First-principles data

SnGe4Si in P42/n, tetragonal / HSE06 / calculated band gap: 0.62 eV
ordered In0.5Ga0.5I2(110) slab in Pnna, orthorhombic / r2SCAN+rVV10 / surface energy: 0.17 J/m2
NaCa4Ag2Te6 in P-3m1, trigonal / r²SCAN / magnetic moment: 0.00 μB/atom
EuB2O4 in P21/c, monoclinic / r²SCAN / largest atomic moment: 6.77 μB / magnetisation: 1.16 T / lead of parallel spins over the best other order: 1 meV per magnetic atom
bixbyite In2O3 in Ia-3, cubic, no spin / r²SCAN / calculated least direct gap: 1.66 eV [experimental value: In2O3 (bixbyite, Ia-3): band gap 2.9 eV]
Pb16Zr4Ti12O47Se in I4mm, tetragonal / r2SCANh / formation energy: -2.54 eV/atom
Bi2CuO4 in P4/ncc, tetragonal / r²SCAN / mean surface energy of the equilibrium shape: 0.60 J/m² / flatness of the equilibrium shape: 1.32 / elongation of the equilibrium shape: 1 / formation energy of a 5 nm particle: -1.085 eV per atom
AsPSe3 in Pnn2, orthorhombic / r2SCAN+D4 / formation energy: -0.10 eV/atom
Cu16SiB16S31 in P2, monoclinic / r²SCAN / volume: 14.1 Å³/atom
ordered BiHf2.5Ti8.5O24 in P1, triclinic / HSE06 / calculated band gap: 2.16 eV
Pb2HfO4 in P42/mbc / an optimally tuned hybrid (PBE-based, with a spin-orbit correction) / calculated excess of the least direct gap over the band gap, by the optimally tuned hybrid: 0.05 eV
brownmillerite Sr2FeScO5 / r2SCAN+U / density: 4.58 g/cm³ / energy above competing phases: -1 meV/atom
ordered CaCd0.75Zn0.25Hf2O6 in Pmc21, orthorhombic / r²SCAN / magnetic moment: 0.00 μB/atom
FeCuGa2 in Fm-3m, cubic / r²SCAN / bulk modulus: 132 GPa
CuMo2O7 in P-1, triclinic / r2SCAN+U (remark: the magnetic order is undecided) / magnetic moment: 0.00 μB/atom
Sc3WRe5 in Imma, (100) surface / r²SCAN / work function: 4.06 eV